Simulation summary

When monoclinic Ta2SnS6 in C2/m, No. 12 is calculated with DFT (PBE), the density of states within about 0.2 eV of the Fermi level is 0.203 states/eV per atom.
We ran WC on Hf3ZrCN3 in R3m (+1% uniaxial strain along [0001]) and found that its density of states within about 0.2 eV of the Fermi level is 0.292 states/eV per atom.
When HfZrNb3CN4 in Imm2 (-2% biaxial strain in the (001) plane) is calculated with DFT-LDA, the density of states within about 0.2 eV of the Fermi level is 0.387 states/eV per atom.
When monoclinic SnPTe3 in C2/m, No. 12 is calculated with PBE+D2 (remark: doubtful), the density of states within about 0.2 eV of the Fermi level is 0.183 states/eV per atom.
When tetragonal TiCuAl in I4mm, No. 107 (on the lattice of NiCuAl) is calculated with RPBE, the density of states within about 0.2 eV of the Fermi level is 0.697 states/eV per atom and the mean Fermi velocity is 2.858 10⁵ m/s.
When trigonal SnGe in P3m1, No. 156 is calculated with PBE+rVV10L, the density of states within about 0.2 eV of the Fermi level is 0.117 states/eV per atom.
When trigonal Sb2GaP2As in P3m1, No. 156 (on the lattice of In2GaP2As) is calculated with DFT (PBEsol), the density of states within about 0.2 eV of the Fermi level is 0.484 states/eV per atom.
When hexagonal CuO in P6_3mc, No. 186 is calculated with DFT-LDA, the density of states within about 0.2 eV of the Fermi level is 1.107 states/eV per atom.
When orthorhombic Co2Pt3PdNi2 in Pmm2, No. 25 (-1% biaxial strain in the (100) plane) is calculated with optB88-vdW, the density of states within about 0.2 eV of the Fermi level is 1.476 states/eV per atom, the spin polarisation near the Fermi level is -66.92 % and the largest spin moment on one atom is 1.861 μB.
We ran DFT (PBE) on orthorhombic Hf2MoTi2N5 in Imm2, No. 44 and found that its density of states within about 0.2 eV of the Fermi level is 0.498 states/eV per atom.
When tetragonal TiRu2Al in P4/mmm, No. 123 is calculated with DFT-LDA, the density of states within about 0.2 eV of the Fermi level is 0.610 states/eV per atom and the mean Fermi velocity is 3.962 10⁵ m/s.
When orthorhombic InGaAsBi in Pmm2, No. 25 (+1.2% biaxial strain in the (100) plane) is calculated with DFT-LDA, the density of states within about 0.2 eV of the Fermi level is 0.147 states/eV per atom.
We ran vdW-DF-C09 on tetragonal Ag2CuIn in P4/mmm, No. 123 and found that its density of states within about 0.2 eV of the Fermi level is 0.289 states/eV per atom and its mean Fermi velocity is 11.63 10⁵ m/s.
We ran r2SCAN+rVV10 on rhombohedral FeSnS3 in R3m, No. 160 (remark: not the ground state) and found that its density of states within about 0.2 eV of the Fermi level is 0.451 states/eV per atom, its spin polarisation near the Fermi level is -60.69 % and its largest spin moment on one atom is 1.611 μB.
When tetragonal TiNiSi2 in P4/mmm, No. 123 (+1% uniaxial strain along [001]) is calculated with WC, the density of states within about 0.2 eV of the Fermi level is 0.478 states/eV per atom.
When orthorhombic RuCo2PtAl4 in Cmmm, No. 65 (-1.5% biaxial strain in the (001) plane) is calculated with r2SCAN meta-GGA, the density of states within about 0.2 eV of the Fermi level is 0.301 states/eV per atom.
When monoclinic ScVAs3I3 in Pm, No. 6 (+2.4% biaxial strain in the (001) plane) is calculated with DFT-LDA, the density of states within about 0.2 eV of the Fermi level is 0.622 states/eV per atom, the spin polarisation near the Fermi level is 74.88 % and the largest spin moment on one atom is 2.468 μB.
When monoclinic BaTaNb2O6 in Cm, No. 8 is calculated with DFT (PBEsol), the density of states within about 0.2 eV of the Fermi level is 0.323 states/eV per atom.
When NiFeO3 in R32 is calculated with DFT (PBE), the density of states within about 0.2 eV of the Fermi level is 0.661 states/eV per atom and the largest spin moment on one atom is 2.068 μB.
When orthorhombic Ta2Se5 in Cmmm, No. 65 (at 2 GPa) is calculated with WC (remark: doubtful: the average over energy may be far from the value at the Fermi level itself, and can even change the other way), the density of states within about 0.2 eV of the Fermi level is 0.594 states/eV per atom.
When hexagonal WPb2 in P6_222, No. 180 (at 1 GPa) is calculated with r2SCAN meta-GGA, the density of states within about 0.2 eV of the Fermi level is 0.564 states/eV per atom.
We ran AM05 on tetragonal Nb2Zr2N3 in I4/mmm, No. 139 and found that its density of states within about 0.2 eV of the Fermi level is 0.464 states/eV per atom.
We ran DFT (PBE) on orthorhombic Ti2CrN3 in Immm, No. 71 (+4.5% shear strain between [100] and [010]) and found that its density of states within about 0.2 eV of the Fermi level is 0.374 states/eV per atom, its spin polarisation near the Fermi level is -18.99 %, its largest spin moment on one atom is 2.184 μB, its energy relative to the unstrained cell is 8.638 meV/atom and its shear stress is 6.572 GPa.
When tetragonal Hf2Au in I4/mmm, No. 139 (-1.5% biaxial strain in the (001) plane) is calculated with DFT-LDA, the density of states within about 0.2 eV of the Fermi level is 0.401 states/eV per atom and the mean Fermi velocity is 4.927 10⁵ m/s.
When trigonal HfMoS3Te in P3m1, No. 156 (+1% biaxial strain in the (0001) plane) is calculated with rev-vdW-DF2, the density of states within about 0.2 eV of the Fermi level is 0.274 states/eV per atom, the energy relative to the unstrained cell is 2.681 meV/atom and the mean in-plane stress, positive in tension is 2.022 GPa.
We ran DFT (PBE) on tetragonal CoNiSi4 in P4/mmm, No. 123 (+2% biaxial strain in the (001) plane) and found that its density of states within about 0.2 eV of the Fermi level is 0.175 states/eV per atom.
When tetragonal CuGaBTe4 in I-4, No. 82 (-1% uniaxial strain along [001]) is calculated with AM05, the density of states within about 0.2 eV of the Fermi level is 0.388 states/eV per atom, the energy relative to the unstrained cell is 0.411 meV/atom and the uniaxial stress, positive in tension is -0.367 GPa.
We ran rSCAN on cubic CaWO3 in Pm-3m, No. 221 (at 6 GPa) and found that its density of states within about 0.2 eV of the Fermi level is 0.311 states/eV per atom.
We ran WC on cubic TaO in Pm-3m, No. 221 and found that its density of states within about 0.2 eV of the Fermi level is 0.300 states/eV per atom.
We ran DFT-LDA on monoclinic CuAl3 in C2/m, No. 12 (+2.4% uniaxial strain along [100]) and found that its density of states within about 0.2 eV of the Fermi level is 0.353 states/eV per atom.
When VSnS3Se in P3m1 is calculated with optB86b-vdW, the density of states within about 0.2 eV of the Fermi level is 0.456 states/eV per atom, the spin polarisation near the Fermi level is 71.90 % and the largest spin moment on one atom is 1.168 μB.
When cubic Sr2SnFeO6 in Fm-3m, No. 225 is calculated with DFT-LDA, the density of states within about 0.2 eV of the Fermi level is 0.206 states/eV per atom, the spin polarisation near the Fermi level is 52.70 % and the largest spin moment on one atom is 3.242 μB.